GeRu2Si (P4/mmm, No. 123) by DFT-PBE (remark: doubtful) => mean Fermi velocity 7.708 10⁵ m/s
TiSTe (P3m1) by DFT-PBEsol => mean Fermi velocity 2.614 10⁵ m/s
epsilon-TiH2 (I4/mmm) by DFT-PBEsol (remark: doubtful) => mean Fermi velocity 2.403 10⁵ m/s
FeCo2Pt (C2/m) by DFT (LDA) => mean Fermi velocity 2.711 10⁵ m/s, largest spin moment on one atom 2.376 μB
Co3Fe (Pm-3m) by DFT-PBE (remark: doubtful) => mean Fermi velocity 3.012 10⁵ m/s
L12 AuCu3 (Pm-3m, No. 221) by MS2 (remark: doubtful) => mean Fermi velocity 8.218 10⁵ m/s
L12 Au3Ni (Pm-3m, No. 221) by DFT-PBEsol => mean Fermi velocity 4.714 10⁵ m/s
Janus PtSSe (P3m1) by DFT-PBEsol => mean Fermi velocity 4.145 10⁵ m/s
indium bismuthide (P4/nmm, No. 129) by PW91 => mean Fermi velocity 6.519 10⁵ m/s
intermetallic NiTi2 (Fm-3m, No. 225) by DFT (LDA) (remark: doubtful) => mean Fermi velocity 2.026 10⁵ m/s
MgZnSe2 (magnesium zinc selenide) (P4/mmm, No. 123) by DFT-PBEsol => mean Fermi velocity 3.555 10⁵ m/s
CsCl-type cobalt monosilicide (Pm-3m, No. 221) by DFT-PBE (remark: doubtful) => mean Fermi velocity 2.433 10⁵ m/s
LiBeIrCu (F-43m) by DFT (r2SCAN) => mean Fermi velocity 9.129 10⁵ m/s
AsGaInN (P3m1, No. 156) by revPBE (remark: doubtful) => mean Fermi velocity 3.336 10⁵ m/s
hexagonal close-packed rhenium by rVV10 (remark: doubtful) => mean Fermi velocity 4.905 10⁵ m/s
intermetallic RhCo (P-6m2, No. 187) by DFT-PBEsol => mean Fermi velocity 3.361 10⁵ m/s, spin polarisation near the Fermi level -3.80 %, largest spin moment on one atom 1.833 μB